Computed values

GGA-PBEsol predicts that Pt4PdCu7 (space group P-3m1) has a density of states within about 0.4 eV of the Fermi level of 0.430 states/eV per atom.
HSE06 hybrid DFT predicts that the neutral point defect Vac_Ta (next to 1 Nb and 7 W) in ordered Ta0.75Nb0.25W2 (space group P3m1) (36-atom supercell) has a density of states within about 0.4 eV of the Fermi level of 0.443 states/eV per atom.